| Crystal | Method | Remark | d_TS(ad–Co), shortest, lowest-barrier hop [Å] | Δz from the clean surface's topmost atom, at the saddle point of the hop with the lowest activation energy [Å] | q_Bader at the saddle point of the easiest hop [e] | Magnitude of the adatom's Hirshfeld spin moment at the transition state of the lowest-barrier hop [μB] |
|---|---|---|---|---|---|---|
| single Mo adatom on Co(0001) with Mg in a quarter of its top layer | RPBE | the added element's arrangement is assumed | 2.15 | 1.03 | -0.32 | 2.22 |